{"compound": "orthorhombic KPbLaSe₃", "space_group": "Cmcm, orthorhombic", "method": "DFT (r2SCAN)", "cell volume per atom [Å^3/atom]": 30.9}
{"compound": "CsBiO2", "space_group": "C2/c", "method": "hybrid DFT (HSE06)", "calculated E_g^dir [eV]": 3.40}
{"compound": "hexagonal LiAuSn", "space_group": "P6₃/mmc, hexagonal", "method": "DFT (r2SCAN)", "net magnetization [μB per atom]": 0.00}
{"compound": "Rh2O3(II)-type aluminum(III) oxide", "system": "temperature: 300", "method": "Boltzmann equation in r2SCAN", "r2SCAN direction-averaged lattice thermal conductivity κ_L at room temperature [W/m·K]": 20.88, "lattice contribution to the thermal conductivity along the least conducting axis at room temperature, calculated by solving the BTE with the r²SCAN functional [W/m·K]": 19.51, "lattice thermal conductivity anisotropy ratio κ_max/κ_min at room temperature (BTE, r2SCAN)": 1.20, "wave-like tunneling fraction of the lattice thermal conductivity at room temperature from the Boltzmann transport equation with r2SCAN [%]": 4, "experimental value": "Al2O3 (alumina): thermal conductivity = 30 W/(m K) (ceramic, 298 K)"}
{"compound": "orthorhombic Pt₃Pb₂Se₂", "space_group": "Cmcm, orthorhombic", "method": "r2SCAN+rVV10, from the Fermi surface", "mean plasma frequency [eV]": 2.36}
{"compound": "triclinic CsSb(SO₄)₂", "space_group": "P1, triclinic", "method": "hybrid DFT (HSE06)", "calculated E_g^dir [eV]": 5.77}
{"compound": "orthorhombic CsBr₄Cl", "space_group": "Cmcm, orthorhombic", "method": "DD-r2SCANH with spin-orbit coupling", "calculated energy gap [eV]": 3.95}
{"compound": "hexagonal Ca₂CuPS", "space_group": "P6₃/mmc, hexagonal", "system": "temperature: 300", "method": "DFT (r2SCAN)", "cutoff MFP giving half of the total lattice thermal conductivity at room temperature by the BTE with the r2SCAN meta-GGA [nm]": 25.3}